Calculated properties

Sn2CdAu [P-6m2, #187], P-6m2 order with 75% unlike pairs by PET-OMAD-S (machine-learned potential) → energy measured from that of the P-6m2 ordering with an unlike-pair fraction of 50% -15.11 meV/atom